Computed values

| formula | system | functional | remark | result |
|---|---|---|---|---|
| β-Si3N4(0001) with 6.0 F and 6.0 NH per nm² | etch step (*N)2(*NH)SiF + HF(g) + H2O(g) → (*N)(*NH)SiF2 + *NH + H2O(g) (HF breaking the Si-N back bond (to *N), with H2O as the proton's relay), 1.50 nm² cell | rev-vdW-DF2//r2SCAN+rVV10 | r2SCAN+rVV10 missed its lab check on barriers | energy barrier from the adsorbed reactants to the transition state 1.18 eV; TS energy relative to isolated reactants 0.26 eV; reverse barrier height measured from the adsorbed product state 0.45 eV |
| Si vacancy near the interface of an Al2O3 layer on 4H-SiC(0001) | 3.3 Å into the 4H-SiC from interface 1, the Si face, (0001), of 4H-SiC against Al2O3, at a site bonded to 4 C | HSE06 | one site in one model; this method missed its lab check | E_opt(-2 → -3) above EV of 4H-SiC 3.12 eV; structural relaxation energy after vertical charging, q = -2 to q = -3 0.38 eV; E_opt(-3 → -2) above EV of 4H-SiC 2.35 eV; structural relaxation energy after vertical charging, q = -3 to q = -2 0.38 eV; ΔQ (-2/-3) 1.0 amu^½ Å |